| crystal | space group | case | functional | remark | theoretical E_gap [eV] |
|---|---|---|---|---|---|
| hexagonal Co2BaSi | P63/mmc | (0001) in-plane biaxial strain of -3.6%, no out-of-plane cell relaxation | HSE06 hybrid DFT | - | 0.00 |
| C2N2Se3 | Pnma | - | r2SCAN+D3(BJ) | - | 2.15 |
| rhombohedral Te2Se | R3m | -2.4% (0001) biaxial strain | M05-2X | - | 2.53 |
| orthorhombic V2WTaS8 | Pmm2 | antiferromagnetic order between adjacent (010) planes | HSE06+D3(BJ) | - | 0.00 |
| orthorhombic TiUCsTe5 | Pmma | - | HSEsol | - | 0.00 |
| rhombohedral GaCu2Pd4Y | R-3m | - | r2SCAN meta-GGA | - | 0.00 |
| monoclinic HgZnMg2Se4 | Cm | - | DD-PBE0 | - | 1.94 |
| monoclinic Zn8SeS3Te4 | C2 | - | HSE06 hybrid DFT | - | 2.42 |
| rhombohedral Pb4CdS4Se | R3m | +0.75% [11-20] uniaxial strain | HSE06 hybrid DFT | - | 1.03 |
| orthorhombic InB3AsPSb2 | I212121 | - | HSE06 hybrid DFT | - | 0.59 |
| monoclinic CuO | C2/m | - | DFT-LDA | - | 0.00 |
| tetragonal NiAu5Sb | P4/mmm | fixed Au5NiAs cell | GGA-PBEsol | - | 0.00 |
| ZrPt2Se6 | C2/m | - | HSE06+D3 | - | 1.08 |
| monoclinic SnPb2MgTe4 | P2/m | - | MS-B86bl | - | 0.15 |
| trigonal TaHfS3Te | P3m1 | - | MS-PBEl | - | 0.00 |
| triclinic InNaAs | P1 | fixed NaInSb cell | r2SCAN meta-GGA | doubtful: so small a gap may close between the k-points | 0.07 |
| tetragonal WZrGe | I4/mmm | - | GGA-PBEsol | - | 0.00 |
| MoSiC2 | P-4m2 | at 2.5 GPa | TPSS | - | 0.00 |
| trigonal Mo2SnS3Se3 | P3m1 | - | HSE06+D3(BJ) | - | 0.00 |
| triclinic C18H12N4 | P-1 | - | DD-r2SCANH | - | 3.24 |
| Ti3PtAu2 | P4/mmm | - | HSE06 hybrid DFT | - | 0.00 |
| La2CI2 | P-3m1 | - | HSE06+D3(BJ) | - | 0.85 |
| tetragonal AgNbGe2 | P4/nmm | - | GGA-PBEsol | - | 0.00 |
| CuAg7 | I4/mmm | - | GGA-PBEsol | - | 0.00 |